Calculated properties

1. hafnium oxide [Pca21, no. 29], nitrogen on the oxygen site, lattice site of multiplicity 4 and Wyckoff letter a, bonded to 3 Hf and 1 O, bond lengths averaging 2.21 Å: r2SCAN with HSE06 band edges (remark: a charge may not be stable; an unsure finite-size correction; the carriers may be the host's own; the host's gap may be too narrow; this method missed its lab check) transition level ε(+5/+4) measured from the VBM 0.04 eV, transition level ε(+5/+4) measured down from the CBM 6.05 eV
2. tetragonal (P42/nmc) ZrO2, clamped to the polar phase's (001) plane at -2% biaxial strain, in its own lowest orientation: LDA (remark: not checked against measurements) shortest edge length of the pseudo-cubic unit cell 4.916 angstrom, second-longest pseudocubic lattice parameter 5.064 angstrom, length of the longest pseudocubic cell edge 5.109 angstrom
3. single In atom on freestanding pristine monolayer 1H-MoTe2, as adsorbed: r2SCAN+rVV10 (remark: this method missed its lab check) vertical distance from the sheet midplane 4.10 angstrom
4. substitutional Sn on the W site in amorphous WN, averaged over sites: PBEsol on r2SCAN geometries (remark: not checked against measurements; a learned potential made the glass; sites were chosen for an easy hop of the host's atom) jump barrier into an adjacent tungsten vacancy 0.23 eV
5. clean (100) surface of TiN, 1,3-dimethylimidazol-2-ylidene adsorbed, 1.16 nm² periodic slab model: rev-vdW-DF2//r2SCAN+rVV10 (remark: not checked against measurements) molecular adsorption energy, E(surface + molecule) − E(surface) − E(molecule) -1.41 eV
6. originally adsorbate-free NiSi(010) (space group setting Pnma, shortest cell edge b) after an uptake of 14.2 Br atoms/nm², removal of one surface atom as NiBr2(g), in-plane supercell area: 1.13 nm2: rev-vdW-DF2//r2SCAN+rVV10 (remark: not checked against measurements; a rebuilt layer, which a real surface needn't reach; an upper bound; the starting surface has a lower form) ΔE_removal at the most favorable site found, with any ligands drawn from the surface 2.97 eV
7. wurtzite AlN alloyed with Mg and V at 16.7% and 8.33% of the cation sites, respectively, relaxed lattice parameters and positions (zero stress), one Al36Mg8V4N48 SQS, no configurational averaging: r2SCAN+rVV10 effective CN of N 3.8, average bond distance of N to its bonded neighbors 1.898 angstrom
8. O vacancy in the vicinity of the a-InGa3Zn2O8/a-HfO2 interface, 2.5 Å into the amorphous InGa3Zn2O8 from interface 1, total charge +2, reaction: H in the O vacancy + H on a nearby anion → the vacancy + H2: r2SCAN + transition-state theory with a kT/h prefactor (remark: one path at one site in one model; not checked against measurements) log10 of the zero-point-energy-corrected forward reaction frequency in Hz (s⁻¹) at 125 °C 8.0, log10 of the zero-point-energy-corrected forward reaction frequency in Hz (s⁻¹) at 400 °C 10.2
9. N on O's site in amorphous InGaZnO4 (cooled at 270 K/ps), at an O site originally bonded to Ga at 1.84 Å, Zn at 1.98 Å, Zn at 2.15 Å, In at 2.20 Å: r2SCAN (remark: a learned potential made the glass; not checked against measurements, and a related check on crystals missed; a single hole may be bound too weakly; one site in one model) transition level ε(+1/0) measured down from the CBM 1.22 eV, transition level ε(0/−1) measured down from the CBM 0.64 eV, transition level ε(+1/0) measured from the VBM 0.19 eV, transition level ε(0/−1) measured from the VBM 0.77 eV
10. Cl-decorated O vacancy near the interface of amorphous HfO2 on amorphous InGaZn4O7, z = 0.6 Å into amorphous InGaZn4O7, with z = 0 at interface 1: HSE06 (remark: one site in one model; not checked against measurements) binding energy E_b referenced to an isolated Cl atom, positive for a bound state, with the defect charge unchanged at +1 3.83 eV
11. HCl/SrO-terminated tetragonal SrTiO3(001) (clean), coverage 0.83 per nm², reacted: split into Cl (on Sr) and H (on O), 1 Cl-H bond opened: RPBE-D3//r2SCAN+rVV10 (remark: not checked against measurements; the real surface's reconstruction is left out; other products may be lower) reaction energy for chemisorption from the gas, with reaction at the surface (negative = exothermic) -2.65 eV
12. gas-phase dissociation SiCl2(NEtMe) → SiCl(NEtMe) + Cl: PBE0-D3(BJ)//ωB97X-D3(BJ) (remark: not checked against measurements) BDE at 0 K 2.85 eV
13. amorphous oxide of Ga and Zn in the atomic ratio 5:1, O atom (bonded to 3 Ga at 1.82 to 1.98 Å), non-defective cell, melt-quench realization 1: HSE06 on r2SCAN geometries (remark: such values missed their lab check; a learned potential made the glass) C_Q (e²qQ/h) of ¹⁷O 5.02 MHz
14. gaseous NiHCp: ωB97M-V//ωB97X-D3(BJ) multiplicity of the most stable spin state 3
15. zinc-blende GeSi, copper on the silicon site, an ordered alloy, charge 0, spin 1/2, about Cs symmetry, nucleus: Ge with 1 Cu at 2.33 Å and 3 Si at 2.38 to 2.41 Å, 3.85 Å from the atom with the most spin: r2SCAN on HSE06 geometries (remark: not the lowest state that a search found; not HSE06's ground state; probably depends on the cell's size; a mean over unlike nuclei or directions; sensitive to the k-mesh; rough, as it's sensitive to the k-mesh; the isotropic part lacks core polarization) isotropic component of the germanium-73 hyperfine tensor -22.0 MHz, ⁷³Ge axial hyperfine parameter b (defined by A∥ = a + 2b) -3.91 MHz
16. gaseous Al(NCO)3, name: tris(isocyanato)aluminium: binary-encounter-Bethe (BEB) theory on Hartree-Fock orbitals with an ωB97M-V threshold (remark: not checked against measurements) electron-impact ionization rate constant (Maxwellian EEDF, T_e = 2 eV) 1.2e-16 m³/s, electron-impact ionization rate constant (Maxwellian EEDF, T_e = 3 eV) 1.3e-15 m³/s, electron-impact ionization rate constant (Maxwellian EEDF, T_e = 5 eV) 1.1e-14 m³/s, electron-impact ionization rate constant (Maxwellian EEDF, T_e = 10 eV) 7.1e-14 m³/s